Ca2Pd3CuSb4 (P-4m2, no. 115) / r2SCAN meta-GGA / calculated density: 7.05 g/cc